First-principles data

| Compound | Space group | Case | Theory | Calculated band-gap energy [eV] |
|---|---|---|---|---|
| Li7In | P-1 | - | r2SCAN meta-GGA | 0.00 |
| PtSSe | P3m1 | -1.5% biaxial strain in the (0001) plane | rev-vdW-DF2 | 0.00 |
| Rh3GaGe2 | P6/mmm | - | HSE06 hybrid DFT | 0.00 |
| Co4Ni4N | I4/mmm | +1.2% uniaxial strain along [001] | rev-vdW-DF2 | 0.00 |
| C5H5N3O | P-1 | under 2 GPa pressure | HSE06+D3(BJ) | 3.52 |
| HgSnAs2 | Pmn21 | - | GGA-PBEsol | 0.00 |
| MgInB4 | P6/mmm | - | DFT-LDA | 0.00 |
| NiGaSe2 | Fdd2 | - | SOGGA | 0.00 |